Simulation summary

According to PBE0-D3(BJ)/SMD//B3LYP-D4, the cleavage of the Ge–O bond by H3PO4 in water for the GeH2(SiH3)-OH cluster model of SiGe (3 further explicit waters, etchant at 1 mol/L, associative path) (remark: this method missed its lab check) has an activation free energy at 25 °C (largest rise from the reactants or any earlier minimum) of 44.8 kJ mol⁻¹ and a base-10 logarithm of the per-bond Eyring rate in s⁻¹ at 25 °C and an etchant concentration of 1 mol L⁻¹ of 4.9.

According to r2SCAN-D4/SMD//B3LYP-D4, the aqueous cleavage of the Si-H bond of SiH3-H by HF2⁻ (3 further explicit waters, etchant at 1 mol/L, associative path) (remark: this method missed its lab check) has an activation free energy at 25 °C (largest rise from the reactants or any earlier minimum) of 68.5 kJ mol⁻¹ and a base-10 logarithm of the per-bond Eyring rate in s⁻¹ at 25 °C and an etchant concentration of 1 mol L⁻¹ of 0.8.

At the LC-ωPBE-D3(BJ)/SMD//B3LYP-D4 level, hydrolytic cleavage of the gallium–oxygen bond of the Ga2O3 model compound Ga(OH)F(H2O)-OGa(OH)2(H2O) by H3O⁺ in aqueous acid (3 further explicit waters, etchant at 1 mol/L, hydrolysis) (remark: this method missed its lab check; the metal has fewer neighbors than in many solids, so may react far more easily than its film; the metal may hold too few waters; ωB97M-V's barriers on metals are below measured ones; forms with a further bridge, which can be much lower, were left out) shows an activation free energy at 25 °C (largest rise from the reactants or any earlier minimum) of 35.9 kJ mol⁻¹ and a base-10 logarithm of the per-bond Eyring rate in s⁻¹ at 25 °C and an etchant concentration of 1 mol L⁻¹ of 6.5.

At the r2SCAN-D4/SMD//B3LYP-D4 level, the aqueous cleavage of the Si-C bond of SiF3-CH3 (a cluster model of a low-k organosilicate) by F⁻ (4 further explicit waters, etchant at 1 mol/L, associative path) (remark: this method missed its lab check) shows an activation free energy at 25 °C (largest rise from the reactants or any earlier minimum) of 107.8 kJ mol⁻¹ and a base-10 logarithm of the per-bond Eyring rate in s⁻¹ at 25 °C and an etchant concentration of 1 mol L⁻¹ of -6.1.

According to PBE0-D3(BJ)/SMD//B3LYP-D4, Si–H bond scission by NH3(aq) in the SiH(SiH3)2–H cluster model of Si (3 further explicit waters, etchant at 1 mol/L, direct path with no adduct) (remark: this method missed its lab check; rough, as its top isn't a saddle) has an activation free energy at 25 °C (largest rise from the reactants or any earlier minimum) of 155.5 kJ mol⁻¹ and a base-10 logarithm of the per-bond Eyring rate in s⁻¹ at 25 °C and an etchant concentration of 1 mol L⁻¹ of -14.4.

At the ωB97M-V/C-PCM//B3LYP-D4 level, the oxidative attack of aqueous HO2⁻ on the Ge–Si bond of the GeH2(SiH3)–SiH3 cluster model of SiGe (6 further explicit waters, etchant at 1 mol/L, multistep oxidation) (remark: this method missed its lab check; ωB97M-V's barriers for Ge and SiGe are far above those from measured etch rates) shows an activation free energy at 25 °C (largest rise from the reactants or any earlier minimum) of 46.5 kJ mol⁻¹ and a base-10 logarithm of the per-bond Eyring rate in s⁻¹ at 25 °C and an etchant concentration of 1 mol L⁻¹ of 4.7.

At the PBE0-D3(BJ)/SMD//B3LYP-D4 level, the NH3-aided aqueous reaction of water with the In2O3 model cluster In(OH)2(H2O)-OIn(OH)2(H2O) that breaks the In–O bond (3 further explicit waters, etchant at 1 mol/L, hydrolysis) (remark: this method missed its lab check; the metal has fewer neighbors than in many solids, so may react far more easily than its film; the metal may hold too few waters; ωB97M-V's barriers on metals are below measured ones; forms with a further bridge, which can be much lower, were left out) shows an activation free energy at 25 °C (largest rise from the reactants or any earlier minimum) of 35.2 kJ mol⁻¹ and a base-10 logarithm of the per-bond Eyring rate in s⁻¹ at 25 °C and an etchant concentration of 1 mol L⁻¹ of 6.6.

According to r2SCAN-D4/SMD//B3LYP-D4, the cleavage by aqueous H3PO4 of the Si–N bond of Si(NH2)2-NH in cyclic Si(NH2)2NH(SiH2NH)2, a cluster model for silicon nitride (3 further explicit waters, etchant at 1 mol/L, associative path) (remark: this method missed its lab check; ωB97M-V's Si-N barriers are far below those from measured etch rates) has an activation free energy at 25 °C (largest rise from the reactants or any earlier minimum) of 19.7 kJ mol⁻¹ and a base-10 logarithm of the per-bond Eyring rate in s⁻¹ at 25 °C and an etchant concentration of 1 mol L⁻¹ of 9.3.

At the ωB97M-V/C-PCM//B3LYP-D4 level, the rupture of the Si–N linkage of the Si(OH)2-NH moiety in a ring-shaped silicon nitride model cluster, Si(OH)2NH(SiH2NH)2, by the HF2⁻ ion in water (3 further explicit waters, etchant at 1 mol/L, an alternative to the lowest path found, associative path) (remark: this method missed its lab check; ωB97M-V's Si-N barriers are far below those from measured etch rates) shows an activation free energy at 25 °C (largest rise from the reactants or any earlier minimum) of 72.2 kJ mol⁻¹.

According to LC-ωPBE-D3(BJ)/SMD//B3LYP-D4, the aqueous cleavage of the Si-C bond of Si(OH)3-CH2OH (a cluster model of a low-k film, as made or after a plasma) by F⁻ (3 further explicit waters, etchant at 1 mol/L, associative path) (remark: this method missed its lab check) has an activation free energy at 25 °C (largest rise from the reactants or any earlier minimum) of 157.6 kJ mol⁻¹ and a base-10 logarithm of the per-bond Eyring rate in s⁻¹ at 25 °C and an etchant concentration of 1 mol L⁻¹ of -14.8.

At the ωB97M-V/C-PCM//B3LYP-D4 level, the aqueous cleavage of the Si-O bond of Si(CH(CH3)2)(OH)2-OSiH3 (a cluster model of a low-k film or a silane's monolayer) by HF with H3O⁺ (3 further explicit waters, etchant at 1 mol/L, its parts already together, a second alternative to the lowest path found, associative path) (remark: this method missed its lab check; a structure keeps a stray imaginary mode) shows an activation free energy at 25 °C (largest rise from the reactants or any earlier minimum) of 72.4 kJ mol⁻¹.

At the LC-ωPBE-D3(BJ)/SMD//B3LYP-D4 level, Ge–O bond cleavage in GeH2(SiH3)-OH (a cluster model of SiGe) by H2O2 in aqueous solution with the reagent's O–O bond left intact (3 further explicit waters, etchant at 1 mol/L, associative path) (remark: this method missed its lab check) shows an activation free energy at 25 °C (largest rise from the reactants or any earlier minimum) of 93.1 kJ mol⁻¹ and a base-10 logarithm of the per-bond Eyring rate in s⁻¹ at 25 °C and an etchant concentration of 1 mol L⁻¹ of -3.5.

At the LC-ωPBE-D3(BJ)/SMD//B3LYP-D4 level, Si-N bond breaking by H2O in the water-solvated Si(CH3)2(NH2)-NHSiH3 cluster model of SiCN (3 further explicit waters, in pure water, direct path with no adduct) (remark: this method missed its lab check; a lower path may exist; ωB97M-V's Si-N barriers are far below those from measured etch rates) shows an activation free energy at 25 °C (largest rise from the reactants or any earlier minimum) of 116.6 kJ mol⁻¹ and a log10 of the per-bond transition state theory rate in s⁻¹ at 25 °C in pure H2O of -7.6.

At the PBE0-D3(BJ)/SMD//B3LYP-D4 level, the aqueous cleavage of the Si-Si bond of SiH2-SiH2 in the ring SiH2(SiH2)3 (a cluster model of amorphous silicon) by water (3 further explicit waters, in pure water, direct path with no adduct) (remark: this method missed its lab check) shows an activation free energy at 25 °C (largest rise from the reactants or any earlier minimum) of 93.7 kJ mol⁻¹ and a log10 of the per-bond transition state theory rate in s⁻¹ at 25 °C in pure H2O of -3.6.

At the LC-ωPBE-D3(BJ)/SMD//B3LYP-D4 level, the aqueous oxidation of the Si-H bond of Si-H at a corner of a ten-atom cage cut from silicon and capped with H, as on a (111) face (a cluster model of silicon) by H2O2 (3 further explicit waters, etchant at 1 mol/L, an alternative to the lowest path found, one-step oxidation) (remark: this method missed its lab check) shows an activation free energy at 25 °C (largest rise from the reactants or any earlier minimum) of 196.9 kJ mol⁻¹.

According to PBE0-D3(BJ)/SMD//B3LYP-D4, the aqueous oxidation of the Si-Si bond of Si(OSiH3)3-SiH3 (a cluster model of silicon under its native oxide) by peracetic acid (3 further explicit waters, etchant at 1 mol/L, multistep oxidation) (remark: this method missed its lab check) has an activation free energy at 25 °C (largest rise from the reactants or any earlier minimum) of 77.7 kJ mol⁻¹ and a base-10 logarithm of the per-bond Eyring rate in s⁻¹ at 25 °C and an etchant concentration of 1 mol L⁻¹ of -0.8.

According to ωB97M-V/C-PCM//B3LYP-D4, the cleavage of the Sc–N bond by H3PO4 in water for the Sc(OH)2(H2O)-NHSc(OH)2(H2O) cluster model of ScN (3 further explicit waters, etchant at 1 mol/L, a path on which the metal first binds the new group) (remark: this method missed its lab check; rough, as its top isn't a saddle; the metal has fewer neighbors than in many solids, so may react far more easily than its film; the metal may hold too few waters; ωB97M-V's barriers on metals are below measured ones; forms with a further bridge, which can be much lower, were left out) has an activation free energy at 25 °C (largest rise from the reactants or any earlier minimum) of 62.5 kJ mol⁻¹ and a base-10 logarithm of the per-bond Eyring rate in s⁻¹ at 25 °C and an etchant concentration of 1 mol L⁻¹ of 1.8.

According to r2SCAN-D4/SMD//B3LYP-D4, the aqueous cleavage of the Si-Si bond of Si(OH)3-SiH3 (a cluster model of silicon) by HCl (3 further explicit waters, etchant at 1 mol/L, its parts already together, an alternative to the lowest path found, associative path) (remark: this method missed its lab check) has an activation free energy at 25 °C (largest rise from the reactants or any earlier minimum) of 127.9 kJ mol⁻¹.

At the ωB97M-V/C-PCM//B3LYP-D4 level, the aqueous cleavage of the Si-C bond of Si(OH)2F-CH3 (a cluster model of a low-k organosilicate) by acid hydrolysis with H3O⁺ (3 further explicit waters, etchant at 1 mol/L, an alternative to the lowest path found, direct path with no adduct) (remark: this method missed its lab check; probably too high, as the hydronium must stay beside the bond) shows an activation free energy at 25 °C (largest rise from the reactants or any earlier minimum) of 198.4 kJ mol⁻¹.

According to LC-ωPBE-D3(BJ)/SMD//B3LYP-D4, Ge-H bond cleavage in Ge(SiH3)2(OH)-H (SiGe cluster model) by aqueous HF2⁻ (3 further explicit waters, etchant at 1 mol/L, an alternative to the lowest path found, associative path) (remark: this method missed its lab check; rough, as a constrained structure stands in for a saddle; ωB97M-V's barriers for Ge and SiGe are far above those from measured etch rates) has an activation free energy at 25 °C (largest rise from the reactants or any earlier minimum) of 121.4 kJ mol⁻¹.

At the ωB97M-V/C-PCM//B3LYP-D4 level, the aqueous cleavage of the Si-O bond of Si(OH)3-OB(OH)3⁻ (a cluster model of borosilicate glass) by HF with H3O⁺ (3 further explicit waters, etchant at 1 mol/L, its parts already together, an alternative to the lowest path found, associative path) (remark: this method missed its lab check) shows an activation free energy at 25 °C (largest rise from the reactants or any earlier minimum) of 64.6 kJ mol⁻¹.

According to r2SCAN-D4/SMD//B3LYP-D4, the aqueous cleavage of the Ge-H bond of GeH(SiH3)(OH)-H (a cluster model of SiGe) by OH⁻ (3 further explicit waters, etchant at 1 mol/L, an alternative to the lowest path found, associative path) (remark: this method missed its lab check; ωB97M-V's barriers for Ge and SiGe are far above those from measured etch rates) has an activation free energy at 25 °C (largest rise from the reactants or any earlier minimum) of 91.5 kJ mol⁻¹.

According to ωB97M-V/SMD//B3LYP-D4, silicon–chlorine bond cleavage in Si(OH)3-Cl by HF under aqueous conditions (3 further explicit waters, etchant at 1 mol/L, an alternative to the lowest path found, associative path) (remark: this method missed its lab check) has an activation free energy at 25 °C (largest rise from the reactants or any earlier minimum) of 47.1 kJ mol⁻¹.

At the PBE0-D3(BJ)/SMD//B3LYP-D4 level, the aqueous cleavage of the Si-N bond of Si(CH2SiH3)(OH)2-NHSiH3 (a cluster model of SiCN) by OH⁻ (3 further explicit waters, etchant at 1 mol/L, an alternative to the lowest path found, associative path) (remark: this method missed its lab check; ωB97M-V's Si-N barriers are far below those from measured etch rates) shows an activation free energy at 25 °C (largest rise from the reactants or any earlier minimum) of 77.4 kJ mol⁻¹.

At the LC-ωPBE-D3(BJ)/SMD//B3LYP-D4 level, Ge-S bond breaking by H2O in the water-solvated GeH2(OH)-SGeH3 cluster model of GeS2 (3 further explicit waters, in pure water, associative path) (remark: this method missed its lab check; rough, as its top isn't a saddle) shows an activation free energy at 25 °C (largest rise from the reactants or any earlier minimum) of 97.0 kJ mol⁻¹ and a log10 of the per-bond transition state theory rate in s⁻¹ at 25 °C in pure H2O of -4.2.

At the ωB97M-V/C-PCM//B3LYP-D4 level, the aqueous cleavage of the Ge-O bond of Ge(OH)2F-OSiH3 (a cluster model of SiGe's oxide) by OH⁻ (3 further explicit waters, etchant at 1 mol/L, associative path) (remark: this method missed its lab check) shows an activation free energy at 25 °C (largest rise from the reactants or any earlier minimum) of 51.8 kJ mol⁻¹ and a base-10 logarithm of the per-bond Eyring rate in s⁻¹ at 25 °C and an etchant concentration of 1 mol L⁻¹ of 3.7.

According to r2SCAN-D4/SMD//B3LYP-D4, the aqueous-phase F⁻ attack that cleaves the Si–N bond of the SiN_x model cluster Si(OH)3-NH2 (1 further explicit water, etchant at 1 mol/L, associative path) (remark: this method missed its lab check; with so few waters the separated reactants lie too high, so the etchant seems too reactive; ωB97M-V's Si-N barriers are far below those from measured etch rates) has an activation free energy at 25 °C (largest rise from the reactants or any earlier minimum) of 23.9 kJ mol⁻¹ and a base-10 logarithm of the per-bond Eyring rate in s⁻¹ at 25 °C and an etchant concentration of 1 mol L⁻¹ of 8.6.

At the ωB97M-V/C-PCM//B3LYP-D4 level, Si(OH)3-SiH3 + 2 HF (aqueous Si–Si cleavage, Si cluster model) (3 further explicit waters, etchant at 1 mol/L, its parts already together, associative path) (remark: this method missed its lab check) shows an activation free energy at 25 °C (largest rise from the reactants or any earlier minimum) of 90.0 kJ mol⁻¹ and a log10(k_Eyring/s⁻¹) per bond at 25 °C with 1 mol/L pre-associated etchant of -3.0.

At the ωB97M-V/SMD//B3LYP-D4 level, hydrolytic cleavage of the gallium–oxygen bond of the Ga2O3 model compound Ga(OH)2(H2O)-OGa(OH)2(H2O) by H3O⁺ in aqueous acid (3 further explicit waters, etchant at 1 mol/L, hydrolysis) (remark: this method missed its lab check; the metal has fewer neighbors than in many solids, so may react far more easily than its film; the metal may hold too few waters; ωB97M-V's barriers on metals are below measured ones; forms with a further bridge, which can be much lower, were left out) shows an activation free energy at 25 °C (largest rise from the reactants or any earlier minimum) of 36.7 kJ mol⁻¹ and a base-10 logarithm of the per-bond Eyring rate in s⁻¹ at 25 °C and an etchant concentration of 1 mol L⁻¹ of 6.4.

At the ωB97M-V/SMD//B3LYP-D4 level, the H2O2-induced oxidation in water of the Ge–Si linkage in a Ge(SiH3)(OH)2–SiH3 cluster representing SiGe (3 further explicit waters, etchant at 1 mol/L, multistep oxidation) (remark: this method missed its lab check; ωB97M-V's barriers for Ge and SiGe are far above those from measured etch rates) shows an activation free energy at 25 °C (largest rise from the reactants or any earlier minimum) of 84.9 kJ mol⁻¹, a base-10 logarithm of the per-bond Eyring rate in s⁻¹ at 25 °C and an etchant concentration of 1 mol L⁻¹ of -2.1 and an Eyring log(k2/M⁻¹ s⁻¹) per bond at 25 °C and infinite dilution of -2.1.

At the r2SCAN-D4/SMD//B3LYP-D4 level, the H2O2-induced oxidation in water of the Si–Ge linkage in a SiH3–GeH3 cluster representing SiGe (3 further explicit waters, etchant at 1 mol/L, multistep oxidation) (remark: this method missed its lab check; ωB97M-V's barriers for Ge and SiGe are far above those from measured etch rates) shows an activation free energy at 25 °C (largest rise from the reactants or any earlier minimum) of 88.2 kJ mol⁻¹ and a base-10 logarithm of the per-bond Eyring rate in s⁻¹ at 25 °C and an etchant concentration of 1 mol L⁻¹ of -2.7.

At the ωB97M-V/C-PCM//B3LYP-D4 level, Si–N bond cleavage in Si(OSiH3)2(NH2)-NHSiH3 (silicon oxynitride cluster model) by H2O in aqueous solution (3 further explicit waters, in pure water, an alternative to the lowest path found, associative path) (remark: this method missed its lab check; ωB97M-V's Si-N barriers are far below those from measured etch rates) shows an activation free energy at 25 °C (largest rise from the reactants or any earlier minimum) of 95.9 kJ mol⁻¹.